{"compound": "Bi₃SbSe₃Te₃", "system": "arsenic-for-selenium substitution (next to 3 Bi) in a sheet, 1 out of 6", "method": "DFT (r2SCAN)", "remark": "doubtful: the moment doesn't fit the electron count, so bands are partly filled on this k-mesh", "M_tot per cell [Bohr magnetons]": 0.778, "max. atomic spin moment m_s [Bohr magnetons]": 0.122}
{"compound": "Sc₂InN₃", "space_group": "P2₁/m", "system": "neutral nitrogen vacancy (next to 1 In and 5 Sc), 24 atoms/cell", "method": "DFT (PBEsol)", "remark": "doubtful", "M_tot per cell [Bohr magnetons]": 0.003, "max. atomic spin moment m_s [Bohr magnetons]": 0.000}
{"compound": "MgS", "space_group": "P6₃mc", "system": "phosphorus-for-sulfur substitution (site 4 of 4), 1 out of 24", "method": "DFT (PBE)", "M_tot per cell [Bohr magnetons]": 1, "max. atomic spin moment m_s [Bohr magnetons]": 0.587}
{"compound": "ZnO", "space_group": "Imm2", "system": "nitrogen-for-oxygen substitution, -4.5% equibiaxial strain parallel to (110), N doping level 12.5%", "method": "DFT (PBE)", "remark": "doubtful: the moment doesn't fit the electron count, so bands are partly filled on this k-mesh", "M_tot per cell [Bohr magnetons]": 0.508, "max. atomic spin moment m_s [Bohr magnetons]": 0.093}
{"compound": "WS₂", "system": "arsenic-for-sulfur substitution in a sheet, dopant: As, 7.14%", "method": "DFT (PBE)", "remark": "doubtful", "M_tot per cell [Bohr magnetons]": 0.332, "max. atomic spin moment m_s [Bohr magnetons]": 0.034}
{"compound": "cotunnite-type SnCl₂", "space_group": "Pnma", "system": "indium-for-tin substitution, 1 out of 8", "method": "DFT (PBE)", "M_tot per cell [Bohr magnetons]": 1, "max. atomic spin moment m_s [Bohr magnetons]": 0.290}
{"compound": "SrFe2P4O14", "space_group": "P-1", "system": "neutral Fe-on-P antisite (site 2 of 2), 42-atom cell", "method": "DFT (PBE)", "remark": "not the ground state", "M_tot per cell [Bohr magnetons]": 23, "max. atomic spin moment m_s [Bohr magnetons]": 3.837}
{"compound": "GaAlNP", "space_group": "P3m1", "system": "lead-for-gallium substitution (next to 4 N), dopant: Pb, 25%", "method": "DFT (PBEsol)", "remark": "doubtful: the moment doesn't fit the electron count, so bands are partly filled on this k-mesh", "M_tot per cell [Bohr magnetons]": 0.501, "max. atomic spin moment m_s [Bohr magnetons]": 0.185}
{"compound": "Hf3TiO8", "space_group": "I-42m", "system": "neutral H interstitial, 24-atom cell", "method": "DFT (PBEsol)", "M_tot per cell [Bohr magnetons]": 1, "max. atomic spin moment m_s [Bohr magnetons]": 0.507}
{"compound": "Mg2CdZnS2O2", "space_group": "Pm", "system": "N substituting for O (next to 2 Mg), 12.5% N", "method": "DFT (r2SCAN)", "M_tot per cell [Bohr magnetons]": 0.999}
{"compound": "chalcopyrite MgSiN₂", "space_group": "I-42d", "system": "neutral nitrogen vacancy, 32 atoms/cell", "method": "PBE+D4", "M_tot per cell [Bohr magnetons]": 0.995, "max. atomic spin moment m_s [Bohr magnetons]": 0.396}
{"compound": "ferroelectric LiNbO₃", "space_group": "R3c", "system": "neutral lithium vacancy, 40 atoms/cell", "method": "mBJ", "M_tot per cell [Bohr magnetons]": 1, "max. atomic spin moment m_s [Bohr magnetons]": 0.222}